Crystal; Space group; Case; Theory; Remark; Result
MnP-type PtSi (010); -; 7.3 Å thick; RPBE; -; average DOS within approximately ±0.2 eV of the Fermi level 0.398 states/eV per atom
MoN; P63/mmc; (11-20) surface, 4.2 Å film; LDA; -; "average distance from each atom to its closest neighbor 2.047 Å; film thickness t from the outermost nuclear positions 2.675 Å; minimum nearest-neighbour distance 2.020 Å"
Hf₂ZrTiO₈; No. 6; V_O⁰ center (next to 1 Ti), 24-atom host supercell, chemical potentials taken from the elemental phases; PBE; doubtful: it includes the strain energy of another functional's geometry; defect formation energy 5.54 eV
Ti3CN2; P-3m1; O substituting for N, 1 in 8; MACE-MPA-0 (machine-learned potential); -; substitution energy E_sub -1.84 eV
Ta; -; slab cut parallel to the (001) plane, slab thickness of about 13 Å; PBE; -; average DOS within approximately ±0.2 eV of the Fermi level 0.958 states/eV per atom
NaLaO₂ (112̄0); No. 166; 5.4 Å thick; LDA; -; conduction band minimum below the vacuum level 1.82 eV
TiCoGe2Si2; R3m; neutral Si vacancy (10-fold site), 24-atom cell; MS2; -; average DOS within approximately ±0.4 eV of the Fermi level 0.406 states/eV per atom
Li₃PO₄; No. 218; Hg_Li center, 1/12 substitution; PBEsol; -; "net spin magnetic moment per cell 0.968 Bohr magnetons; largest atomic spin magnetic moment 0.375 Bohr magnetons"